Computed values

* rutile GeO2 (space group P42/mnm), Ru replacing Ge (Ru_{Ge}), charge +1, spin 3/2, about D2h symmetry, nucleus: Ge with 6 O at 1.87 to 1.95 Å, 3.48 Å from the atom with the most spin, mean of 4 alike: DD-PBE0 on HSE06 geometries (remark: the sign means little, as η is near 1) quadrupole coupling eQVzz/h of ⁷³Ge 19.8 MHz